a-Si:H with 10 at.% H (H12Si108 model), one HF molecule, at the diffusion bottleneck of one model cell, within a ring of 16 silicon atoms, centred 1.39 Å from the nearest atom of the undistorted glass, with a closest contact of 1.22 Å between H and H; r2SCAN+rVV10 (remark: a learned potential made the glass; for the intact gas, which may also react with the glass); length of the diffusive jump over the energy barrier: 5.3 Å; maximum displacement of any glass atom between the initial and final states of the hop: 0.2 Å; activation energy for that single hop out of the shallower well (coarser computational settings): 0.96 eV; activation energy for that single hop out of the deeper well (coarser computational settings): 0.97 eV
gas-phase DEA pathway of GaH3(PH3) with GaH3⁻ as the ionic fragment and PH3 as the neutral fragment; ωB97M-V//ωB97X-D3(BJ) (remark: not checked against measurements); thermodynamic threshold energy at 0 K: 0.18 eV
the gas-phase dissociation ZnMe(CH2SiMe3) → Zn(CH2SiMe3) + CH3; r2SCAN-D4//ωB97X-D3(BJ) (remark: not checked against measurements); bond strength (BDE, 0 K): 2.92 eV
surface reaction SiH3SiHSiH3(a) → SiH3SiH(a) + SiH3(a) over Ni-terminated Ni2Si(100) (δ phase, axes b < a < c); harmonic transition-state theory on optB88-vdW//rev-vdW-DF2 (remark: the same calculation in rev-vdW-DF2 missed its lab check on barriers; a bond is so stretched that an adsorbate may be little more than its pieces; the barrier may be too low, as DFT didn't follow the whole path; only an estimate, as no saddle converged); log10(k1/s⁻¹), forward step, T = 200 °C: 7.9; log10(k1/s⁻¹), forward step, T = 300 °C: 8.8; log10(k1/s⁻¹), forward step, T = 400 °C: 9.4
gaseous ZnMe(OAc)⁺, doublet, cation of: (acetato)(methyl)zinc; ωB97X-D3(BJ); zero point energy (ZPE): 2.298 eV
hydroxylated (101) face of α-cristobalite SiO2 with 4.9 OH nm⁻² present as single silanols, band of the bend of OH bonded to Si (mixed with the motion of the slab's own bonds; the 2nd highest in wavenumber of 3 such; one mode per cell) at the reacting site before the step Hf-O-H* + HfCl4 → Hf-O-HfCl3* + HCl (earlier: HfCl4 binds at O-H and loses Cl as HCl, then H2O replaces the grafted group's Cl with OH, releasing HCl (three times)), 1.6 nm² surface cell; rev-vdW-DF2 (remark: not checked against measurements); infrared intensity per cell for polarization perpendicular to the surface: 3.4 km/mol
AlCl(ads) on Mo(321); rev-vdW-DF2; change in zero-point vibrational energy (ZPVE) upon adsorption: 0.04 eV; net Bader charge of the adsorbate: 0.06 e; ΔWF on adsorption, 1.11 nm² per adsorbate: -0.06 eV; harmonic ν_max of the adsorbate: 324 1/cm
an isolated pair of neutral F and Pb atoms, lowest electronic state found, relative to the separate atoms; scalar-relativistic r2SCAN (remark: not checked against measurements); pair potential V(r) at r = 0.25 Å: 7158.1 eV; pair potential V(r) at r = 0.3 Å: 4613.4 eV; pair potential V(r) at r = 0.35 Å: 3115.4 eV; pair potential V(r) at r = 0.4 Å: 2187.7 eV; pair potential V(r) at r = 0.45 Å: 1577.1 eV; pair potential V(r) at r = 0.5 Å: 1155.5 eV
m-hafnia, palladium-for-hafnium substitution (PdHf), spin state with total moment 2 μB for defect charge +2 and 1 μB for defect charge +1; HSE (remark: the host also self-traps holes; from an extrapolated curve; such barriers missed their lab check, and real ones can be far lower); Marcus barrier for hole capture in charge state +1: 0.12 eV
gaseous InBrI, name: bromoiodoindium; ωB97M-V without VV10//ωB97X-D3(BJ) (remark: not checked against measurements); α_iso (static, electronic): 15.5 Å³
In-Zn-O in the amorphous phase (In:Zn at. ratio 1:5), O atom (neighbours Zn at 1.87 Å (which has 3 O), Zn at 1.93 Å (3 O), Zn at 2.00 Å (4 O); 3.11 Å from the defect) at an O vacancy (charge +1; the missing O was bonded to 4 Zn; nearest metals Zn at 1.9 Å, Zn at 1.9 Å, Zn at 2.0 Å, Zn at 2.1 Å and Zn at 3.5 Å); r²SCAN (remark: a learned potential made the glass; it may ionize in a larger cell; this form is never the stable one in HSE06); s-orbital spin population in the atom's PAW sphere: 0.006 electrons; p contribution to the atom's net spin in its projector augmented-wave (PAW) sphere: 0.052 electrons
CH3N(CH2)CHCHNCH3(ads) → CH3N(CH)CHCHNCH3(ads) + H(ads) on CoSi(100) with mixed Co/Si termination; rev-vdW-DF2 (remark: this method missed its lab check); Ea from the adsorbed reactant: 0.60 eV